First-principles data

With r2SCAN meta-GGA, we obtain for F at the asymmetric 52.2° grain boundary (3 -4 0)/(2 -11 10) (Σ75) in fcc Cu (lowest arrangement found, 2.09 solute atoms per nm²) a shortest F-Cu distance of 2.05 Å, a mean Bader charge of the F solute atoms of -0.77 e and a mean Voronoi volume of the F solute atoms of 11.7 Å³.